When AgNi2Ge (space group P4/mmm) is calculated with MACE-MPA-0 (machine-learned potential), the modulus of rigidity (Hill average) is 44.36 GPa, the Hill-averaged Young's modulus is 120.8 GPa, the elastic constant C11 is 203.6 GPa, the elastic constant C12 is 89.53 GPa, the elastic constant C13 is 138.0 GPa and the elastic constant C33 is 177.8 GPa. When Sn2CdBeAs4 (space group I-4) is calculated with PBEsol, the modulus of rigidity (Hill average) is 31.25 GPa, the Hill-averaged Young's modulus is 79.96 GPa, the elastic constant C11 is 86.93 GPa, the elastic constant C12 is 47.03 GPa, the elastic constant C13 is 46.06 GPa and the elastic constant C33 is 91.62 GPa.